MgPbCdO2ICl (Cm, no. 8) by MS-B86bl (remark: doubtful) => electron effective mass m* 0.87 mₑ
SrCa5O6 (C2/m) by HSE06 (remark: doubtful) => electron effective mass m* 0.54 mₑ
WMoRu2 (P4/mmm) by LDA => heat of formation 0.07 eV per atom
CuAg (P4/nmm, no. 129) by WC (remark: doubtful) => mean carrier speed at the Fermi energy 10.69 10⁵ m/s
griceite (LiF), biaxially strained by +1.6% in the (110) plane, cell otherwise fixed by PBEsol => strain energy per atom 1.382 meV atom⁻¹, avg. in-plane stress (+ = tension) 2.779 GPa
Li7O2I3 (I4/mmm, no. 139) by PBEsol => single-crystal elastic constant C13 17.24 GPa, single-crystal elastic constant C33 29.61 GPa, single-crystal elastic constant C44 19.99 GPa, Poisson's ratio (Hill) 0.211, longitudinal wave velocity of the polycrystalline aggregate 3.744 km/s, polycrystalline shear wave velocity 2.267 km/s
BiSbAs2 (R3m, no. 160) by HSEsol => N(E) within ~0.2 eV of EF 0.102 states/eV per atom
alpha′-Ag3In (Pm-3m, no. 221), under +3.38% shear between [001] and [110] by HISS (remark: without LO-TO splitting) => ω_max(Γ) 151 1/cm
BeCdZn2O4 (R3m, no. 160) by MGGAC => hole conductivity effective mass (directional harmonic mean) 0.824 mₑ
VPd3Au2 (Cmmm), on the lattice of TiPd3Au2 by r2SCAN => computed band gap 0.00 eV
La2ZnSi (Amm2, no. 38) by PBEsol => N(E) within ~0.2 eV of EF 0.844 states/eV per atom, mean carrier speed at the Fermi energy 2.365 10⁵ m/s, direction-averaged Drude plasma frequency 2.398 eV, orientation-averaged ρλ product 29.71 10⁻¹⁶ Ω m², G_VRH 14.37 GPa, VRH Young's modulus 39.71 GPa
Sn2Si3C4Ge (R3m), at 6 GPa by PET-OMat-S (machine-learned potential) (remark: without LO-TO splitting) => ω_max(Γ) 850 1/cm